Simulation summary

| compound | symmetry | functional | result |
|---|---|---|---|
| orthorhombic Zn2GaO2N | Cmc21, No. 36 | r2SCAN | crystal density 5.81 g/cm^3; formation energy with respect to competing phases 18 meV per atom; cohesive energy of the solid 3.98 eV/atom |
| trigonal Ti3Ta2C4 | P-3m1, No. 164 | r2SCAN | intrinsic resistivity at 300 K 18.4 μΩ cm |
| hexagonal Hf4GaC2 | P63/mmc, No. 194 | r2SCAN | calculated VBM–CBM gap 0.00 eV |
| Sc3Ga5O12 | Pm | r2SCAN | enthalpy of formation -2.74 eV/atom |